Task: estimate the r²SCAN result for Cs3Sc4S8 (space group R-3m).
Answer: ΔH<sub>f</sub> -1.91 eV atom⁻¹

Q: What does HSE give for K<sub>2</sub>Zn<sub>3</sub>SiAs<sub>4</sub> (space group C222)?
A: The ΔH<sub>f</sub> is -0.41 eV atom⁻¹.

Task: estimate the HSEsol result for NaCuSnSe2 (space group P4/nmm).
Answer: ΔH<sub>f</sub> -0.61 eV atom⁻¹

Q: What does r²SCAN give for AgTaCl<sub>7</sub> (space group P-1)?
A: The ΔH<sub>f</sub> is -1.23 eV atom⁻¹.

Q: What does r2SCAN+rVV10 give for TcO<sub>3</sub>Cl (space group R3m)?
A: The ΔH<sub>f</sub> is -1.24 eV atom⁻¹.

Q: What does r²SCAN give for Lu2Ni12As7 (space group P-6)?
A: The ΔH<sub>f</sub> is -0.53 eV atom⁻¹.

Q: What does r²SCAN give for Ni<sub>4</sub>GaAl<sub>2</sub>Si (space group P4/mmm)?
A: The ΔH<sub>f</sub> is -0.53 eV atom⁻¹.

Q: What does GGA-PBE give for CaAlF<sub>5</sub> (space group Cm)?
A: The ΔH<sub>f</sub> is -3.63 eV atom⁻¹.

Task: estimate the r²SCAN result for Mn<sub>8</sub>Al<sub>7</sub>Si<sub>9</sub> (space group P4mm).
Answer: ΔH<sub>f</sub> -0.28 eV atom⁻¹

Task: estimate the r2SCAN+rVV10 result for Rh<sub>3</sub>Te<sub>3</sub>BrCl<sub>2</sub> (space group C2/m).
Answer: ΔH<sub>f</sub> -0.65 eV atom⁻¹

Task: estimate the r2SCAN+rVV10 result for CsCl<sub>5</sub> (space group I4/mmm).
Answer: ΔH<sub>f</sub> -0.95 eV atom⁻¹

Task: estimate the r²SCAN result for Mn2FeSi (space group F-43m) (no spin).
Answer: ΔH<sub>f</sub> 0.13 eV atom⁻¹